Simulation summary

N on O's site next to a vacancy of Al in theta-Al2O3 (C2/m) (charge +1, spin 1/2, on the Al site with 4 O at a mean 1.77 Å and the O site with 3 Al at a mean 1.83 Å, about C1 symmetry, nucleus: O with 3 Al at 1.74 to 1.90 Å, 2.63 Å from the atom with the most spin) was studied in DD-PBE0 on HSE06 geometries, where its Fermi contact hyperfine coupling a_iso of ¹⁷O equals -8.25 MHz, its ¹⁷O anisotropic hfi parameter (A∥ − a)/2 equals -2.98 MHz, its quadrupolar coupling constant χ of oxygen-17 equals 3.17 MHz and its Voronoi atomic spin population ρ equals 0.015 electrons.
Within PBEsol on HSE06 geometries, Pb_{Hf} in monoclinic hafnium(IV) oxide (P21/c) (charge +1, spin 1/2, about C1 symmetry, nucleus: O with 3 Hf at 2.04 to 2.16 Å, 2.72 Å from the atom with the most spin) is found to have a Fermi contact hyperfine coupling a_iso of ¹⁷O of -6.71 MHz, a ¹⁷O anisotropic hfi parameter (A∥ − a)/2 of -14.6 MHz, a quadrupolar coupling constant χ of oxygen-17 of -1.42 MHz and a Voronoi atomic spin population ρ of 0.095 electrons.